Al2O3 on Ga-terminated GaAs(001), Ga dangling bond (backed by two As and one O) (charge -1; 0.1 Å into the GaAs from the interface; nearest its centre are Ga at 0.0 Å, O at 2.1 Å and As at 2.6 Å) in a stack; PBEsol on HSE06 geometries (remark: atoms' shifts narrowly missed their lab check; one small model of the interface); initial-state Ga 2p BE with the defect minus that without it, for one atom 0.0 Å from the defect center: -0.98 eV; initial-state O 1s BE with the defect minus that without it, for one atom 2.1 Å from the defect center: -0.77 eV; initial-state As 3d BE with the defect minus that without it, for one atom 2.6 Å from the defect center: -0.46 eV; initial-state As 3d BE with the defect minus that without it, for one atom 2.7 Å from the defect center: -0.48 eV; initial-state Al 2p BE with the defect minus that without it, for one atom 3.0 Å from the defect center: -0.38 eV; initial-state O 1s BE with the defect minus that without it, for one atom 3.2 Å from the defect center: -0.17 eV